α-aluminum(III) oxide, complex formed by zinc incorporated on the aluminum sublattice and hydrogen at an interstitial site, q = -1, S = 1/2, approximately C3 symmetry
functional: HSE06 hybrid DFT
remark: this charge is never the stable one
integrated spin density summed over all Al sites: 0.01 electrons
integrated spin density summed over all H sites: 0.63 electrons
integrated spin density summed over all O sites: 0.33 electrons
integrated spin density summed over all Zn sites: 0.03 electrons

wurtzite aluminium nitride, complex formed by lithium incorporated on the aluminum sublattice and a vacancy on the nitrogen sublattice, q = +2, S = 1/2, approximate Cs symmetry
functional: DD-PBE0 on HSE06 geometries
integrated spin density summed over all Al sites: 0.00 electrons
integrated spin density summed over all Li sites: 0.03 electrons
integrated spin density summed over all N sites: 0.97 electrons